Calculated properties

TaCO$_{4}$ in Cmmm, no. 65 by r2SCAN+rVV10 => total magnetic moment per atom 0.00 μ_B/atom
KNaSiF6 in P321 by r2SCAN meta-GGA => total magnetic moment per atom 0.00 μ_B/atom
SrIn$_{2}$ in P6$_{3}$/mmc, no. 194 by r2SCAN meta-GGA => volume per atom 29.8 Å3/atom
Ba$_{2}$Sr$_{2}$BiSbTe in P2$_{1}$2$_{1}$2$_{1}$, no. 19 by r2SCAN+rVV10 => volume per atom 38.7 Å3/atom
Bi$_{2}$Fe$_{4}$O$_{9}$ (1 1 0) in Pbam, no. 55 by r2SCAN+U => specific surface energy 1.00 J/m²
Mn$_{2}$MoO$_{6}$ in Pbcn, no. 60 by r2SCAN+U => D$_{calc}$ 5.26 g/cm³, decomposition energy ΔE$_{d}$ (compound minus competing phases) 30 meV/atom
LiFeSe$_{2}$ in Cm, no. 8 by r2SCAN+rVV10 => enthalpy of formation -0.73 eV atom⁻¹
RuO$_{3}$ (ruthenium trioxide) in P$\bar{1}$, no. 2 by r2SCAN+rVV10 => volume per atom 11.7 Å3/atom
Sr$_{2}$MgO$_{2}$(SO$_{4}$) in P$\bar{1}$, no. 2 by r2SCAN meta-GGA => D$_{calc}$ 4.16 g/cm³, decomposition energy ΔE$_{d}$ (compound minus competing phases) 140 meV/atom, cohesive energy per atom 5.03 eV atom⁻¹
GeTeSe in P2$_{1}$/m, no. 11 by vdW-DF-cx => enthalpy of formation -0.11 eV atom⁻¹
Ta$_{3}$AgSi in Cm, no. 8 by r2SCAN meta-GGA => volume per atom 16.9 Å3/atom
NaLi$_{3}$N in Fd$\bar{3}$m, no. 227 by r2SCAN meta-GGA => enthalpy of formation -0.14 eV atom⁻¹